| Compound | Case | Theory | Remark | Result |
|---|---|---|---|---|
| In-Ga-Zn oxide (amorphous, 4:2:3 metal atomic ratio) | O atom (bonded to 3 In and 1 Zn; 3.23 Å from the defect) at interstitial H (charge -1; as H on metal; nearest metals In at 1.8 Å, Zn at 1.8 Å, Ga at 2.8 Å, In at 2.9 Å and Zn at 3.0 Å) | r2SCAN | not checked against measurements; a learned potential made the glass; usually not the lowest form at this charge; without the cell's charged background, about 0.2 eV higher per unit of positive charge; with the core hole its sign may differ | initial-state O 1s binding-energy shift (relative to its element's mean in the defect-free film) 0.28 eV; initial-state O 1s binding-energy shift (relative to the same atom without the defect) -0.10 eV |
| Cl at the Σ7 (321)[-111] symmetric tilt grain boundary in fcc Ir | one solute atom per 0.83 nm² | r2SCAN | only its sign was checked against measurements | Rice-Wang change in the work of separation per solute atom (negative if embrittling) (solute at its most stable site on either fracture surface) -4.73 eV; change in the work of separation per area (solute at its most stable site on either fracture surface) -0.91 J/m² |